formula; symmetry; system; functional; volume [Å³ per atom]
Sr₂NiO₄; I4/mmm, tetragonal; treated as non-magnetic; PBEsol; 13